Computed values

According to r²SCAN+U, Fe3Li2F8 (P-1) has a shear modulus of 27 GPa and a Young's modulus of 72 GPa.
According to r²SCANh, of the electrons alone, at long wavelengths, Zn6K2O7 (P4_2/mnm) has a birefringence of 0.016 and a refractive index of 1.900.